Computed values

Compound	Space group	Case	Theory	Remark	Result	measured
LiSr<sub>2</sub>AgO<sub>4</sub>	P4/mmm	-	AM05	-	directional harmonic mean hole mass ⟨1/m<sub>h</sub>*⟩⁻¹ 0.978 mₑ; isotropic shear modulus μ (Hill approximation) 53.58 GPa; aggregate Young's modulus Y (VRH) 134.7 GPa; elastic stiffness coefficient c<sub>11</sub> 233.9 GPa; elastic stiffness coefficient c<sub>12</sub> 46.24 GPa	-
TaW<sub>2</sub>Mo	Immm	-	PBEsol	-	formation enthalpy -0.1 eV/atom	-
CdInPSe	R3m	-	PBEsol	doubtful: two programs disagree under PBEsol	lattice contribution to the c-axis thermal conductivity at room temperature 10.82 W/(m K)	-
gamma-P<sub>3</sub>N<sub>5</sub>	-	at a pressure of 4 GPa	PBE0-1/3	-	computed electronic band gap 5.7 eV	P3N5 (amorphous): optical gap 5.1 eV (film, approximate value)
CaCuZn2	R3m	-	r2SCAN	-	basal-plane resistivity scaling figure of merit (ρ<sub>0λ</sub>) 8.541 10⁻¹⁶ Ω m²; out-of-plane (c-axis) ρλ product 21.22 10⁻¹⁶ Ω m²	-
K2Au2Se3S	Amm2	on the lattice of Rb2Au2Se3S	WC	-	computed electronic band gap 0.9 eV	-
ScMoN<sub>3</sub>	Ama2	under biaxial strain of +3% in the (100) plane	MACE-MPA-0 (machine-learned potential)	-	lowest zone-centre optic mode frequency (negative when imaginary) 55.63 cm^-1	-
Ca<sub>2</sub>Ag<sub>3</sub>Ga	Cm	-	PBEsol	without LO-TO splitting	maximum zone-center phonon frequency (no LO-TO splitting) 194 cm^-1	-
ZrHf2SSe5	P3m1	at 1.5 GPa	DSH	-	computed smallest direct gap 1.737 eV	-
zinc-blende InP	F-43m	+3.6% shear strain between [001] and [110]	HSEsol	-	computed electronic band gap 1.3 eV	InP (F-43m): band gap 1.3 eV (p-type)
Sr<sub>2</sub>Zn<sub>4</sub>AlInSi<sub>2</sub>	C2	-	HSE06	-	density of states within about 0.2 eV of the Fermi energy 0.186 states/eV per atom	-
MgZn<sub>5</sub>S<sub>4</sub>Se<sub>2</sub>	P3m1	under biaxial strain of -1% in the (0001) plane	r2SCAN	-	mean atomic volume 21 Å^3/atom	-